Simulation summary

formula  symmetry  method  result
Co1 In8 (0001)  P6̄2m, No. 189  r2SCAN  workfunction 3.83 eV
As4 Si2 Sr3  C2/c, No. 15  HSE06  calculated Eg 1.54 eV
GaGe6Te8  R-3  r2SCAN+rVV10  E_f 0.00 eV atom⁻¹
Al1 O3 Sb1  R3m, No. 160  HSE06  calculated smallest direct gap 4.26 eV; calculated band gap including spin-orbit coupling 4.23 eV